First-principles data

Crystal, Space group, System, Theory, Remark, Result
NbSSe, -, isolated sheet, DFT-r2SCAN, doubtful, work function Φ 5.80 eV
trigonal Al₂InGaO₆, P-3m1, -, DFT-PBEsol, -, crystallographic density D_x 5.415 g cm⁻³; average nearest-neighbor distance 1.915 Å; a 3.163 Å; c lattice constant 11.84 Å; average of the 6 shortest interatomic distances from the Ga site 2.063 Å
orthorhombic Ti₆TaNbSi₈, Pmm2, -, TPSS, -, density of states within about 0.4 eV of the Fermi energy 0.591 states/eV per atom
CdCl2, R-3m, +1% biaxial strain in the (0001) plane, r2SCAN+D3(BJ)-ATM, -, total (electronic + ionic) dielectric constant 6.5